First-principles data

At the r2SCAN meta-GGA level, an extra O atom in amorphous ZrB2 (in one cell, at the most stable site, with nearby atoms Zr 2.07, Zr 2.08, Zr 2.08, Zr 2.10 Å away, without zero-point energy) (remark: not checked against measurements; a cell of the glass isn't fully settled; a learned potential made the glass) shows a ΔE_sol per atom from triplet O2(g) at the lowest-energy site of -4.04 eV.
At the RPBE on rescaled r²SCAN geometries level, an extra Cl atom in amorphous Ru37Ta37N26 (mean over cells, without zero-point energy) (remark: not checked against measurements; a most stable site has a host atom moved to another place, and a lower one may have been missed; a site's energy may be too low, if the glass itself settled; a learned potential made the glass) shows an energy change per atom on dissolving from Cl2 gas into the most stable site of 0.27 eV.